Simulation summary

TiV₂MoO₆ (#146)
functional: r²SCAN+U
heat of formation: -2.56 eV per atom

Ag2Co3F8 (C2/m)
functional: r²SCAN+U
heat of formation: -1.94 eV per atom

Ti4CSb (C2/c)
functional: r2SCAN
heat of formation: -0.56 eV per atom

CaY₃Ag₄ (#123)
functional: r2SCAN
heat of formation: -0.31 eV per atom